## Mn5Si (P-62m, No. 189), neutral Mn vacancy (next to 10 Mn and 2 Si), supercell of 36 atoms
HSE06 hybrid DFT results
near-Fermi-level density of states (DOS, window half-width ≈ 0.4 eV): 0.545 states/eV per atom

## ordered Hf0.5Ti0.5Rh3 (P4/mmm, No. 123)
r2SCAN meta-GGA results
near-Fermi-level density of states (DOS, window half-width ≈ 0.4 eV): 0.841 states/eV per atom

## Ti3NiS6 (R-3, No. 148), (11-20) surface, 5.8 Å slab
DFT (PBEsol) results
electron work function: 5.25 eV

## Ti2TaGe (P4/mmm, No. 123), (110) surface, 11.7 Å slab
DFT-LDA results
calculated band-gap energy: 0.00 eV

## TaSn3S7Se (P3m1, No. 156), neutral S vacancy (site 5 of 7), supercell of 36 atoms
HSE06+D3(BJ) results
near-Fermi-level density of states (DOS, window half-width ≈ 0.4 eV): 0.089 states/eV per atom

## Ti2NbC, (100) surface slab, ~10 Å thick, indexed on the ordered crystal's axes, outermost Ti replaced by Hf
HSE06 hybrid DFT results
calculated band-gap energy: 0.00 eV

## Hf3SnS8 (P2/m, No. 10), ultrathin sheet, 1L
r2SCAN+D3(BJ) results
electron affinity χ: 5.55 eV

## WPt14Pd (P4/mmm), neutral Pt vacancy (site 5 of 5), 32-atom cell
HSEsol results
near-Fermi-level density of states (DOS, window half-width ≈ 0.4 eV): 0.836 states/eV per atom

## Hf2B3C (Imm2, No. 44)
r2SCAN meta-GGA results
remark: doubtful: the cell and its end members may not have kept one structure
energy of mixing ΔE_mix (reference states: HfB2 and HfC2, both in space group P6/mmm): 98.81 meV atom⁻¹

## Ca3STe2 (P-3m1)
r2SCAN50 results
calculated widest gap in the density of states around E_F: 4.293 eV
calculated E_gap (HOMO-LUMO): 4.293 eV

## La2NSeF (C2/m, No. 12)
HSE06 hybrid DFT results
calculated minimum direct band gap: 3.268 eV

## KScSe2 (P-3m1, No. 164), (10-10) surface, 13.6 Å slab
MS1 results
specific surface energy: 0.41 J/m²

## MgAgAs-type TiPtGe
HSE06 hybrid DFT results
calculated widest gap in the density of states around E_F: 1.641 eV
calculated E_gap (HOMO-LUMO): 1.641 eV

## ordered Rb0.8K0.2F (I4/mmm, No. 139)
SevenNet-l3i5+D3(BJ) (machine-learned potential) results
bulk modulus B_0: 27 GPa

## V2Ni3 (Cmcm, No. 63)
PET-OMat-S (machine-learned potential) results
V/N: 11.7 Å^3/atom

## Y2SSe2 (Cmcm, No. 63), neutral Y vacancy (6-fold site), pure-element reservoirs, 30-atom supercell
optPBE-vdW results
remark: doubtful: it includes the strain energy of another functional's geometry
formation energy: 6.85 eV

## GaAl2BN4 (I-4, No. 82)
PET-MAD-S 1.6+D3(BJ) (machine-learned potential) results
V/N: 9.3 Å^3/atom

## PtPdNi2, (11-20) surface slab, thickness t ≈ 8 Å
DFT (PBEsol) results
a-axis lattice constant: 4.620 Å
length of lattice vector b: 8.499 Å
average nearest-neighbor distance ⟨d_NN⟩: 2.497 Å
thickness d from the bottommost to the topmost atom: 6.700 Å

## ordered Ta0.5Nb0.5W3 (Cmmm, No. 65), neutral C interstitial, supercell of 32 atoms
r2SCAN meta-GGA results
near-Fermi-level density of states (DOS, window half-width ≈ 0.4 eV): 0.393 states/eV per atom

## Sc8Ta (I4/mmm, No. 139), (001) surface, 4.5 Å slab
HSE06 hybrid DFT results
calculated band-gap energy: 0.00 eV

## ordered ScP0.5As0.5 (R-3m, No. 166), (11-20) surface, 5.6 Å slab
SCAN+rVV10 results
remark: doubtful: it includes the strain energy of another functional's geometry
specific surface energy: 1.80 J/m²

## Sr2Pd2Ga (Fdd2, No. 43), (100) surface, 5.1 Å slab
r2SCAN meta-GGA results
near-Fermi-level density of states (DOS, window half-width ≈ 0.2 eV): 0.592 states/eV per atom

## Au2GeSb (Pmmn, No. 59), (100) surface, 12.5 Å slab
MGGAC results
electron work function: 4.75 eV

## CsAuH3 (I4/mmm)
DFT (PBEsol) results
enthalpy of formation: -0.22 eV per atom

## LaTl5Te4 (C2/m)
DFT (PBEsol) results
calculated minimum direct band gap: 0.926 eV

## wolframite-type InVO4 (P2/c), Mn substituting for V, 1 in 4
HSE06 hybrid DFT results
remark: doubtful: it includes the strain energy of another functional's geometry
energy of substitution: 5.11 eV

## Mg2LaSnGe, (100) surface slab, t ≈ 9 Å, outermost Mg atoms replaced with In
HISS results
electron work function: 3.81 eV

## CoCu6Al (R-3m, No. 166)
EAM (force field) results
elastic stiffness coefficient c11: 207.9 GPa
elastic stiffness coefficient c12: 101.5 GPa
elastic stiffness coefficient c13: 75.17 GPa
elastic stiffness coefficient c33: 229.7 GPa
elastic stiffness coefficient c44: 25.79 GPa

## NbWIr6 (P-6m2), neutral Ir vacancy (site 1 of 2), 24-atom cell, from the pure elements
PET-MAD-S 1.6 (machine-learned potential) results
formation energy: 2.60 eV

## MgScPtAu (F-43m, No. 216), (110) surface, 4.6 Å slab
r2SCAN+SOC results
specific surface energy: 1.20 J/m²

## NbIrCo4 (F-43m, No. 216), Ni atom occupying a Co lattice site, 1 of 16 replaced
DFT-LDA results
remark: doubtful: it includes the strain energy of another functional's geometry
energy of substitution: -0.12 eV

## Hf5Te4 (I4/m, No. 87), (110) surface, 7.5 Å slab
r2SCAN+rVV10 results
calculated band-gap energy: 0.00 eV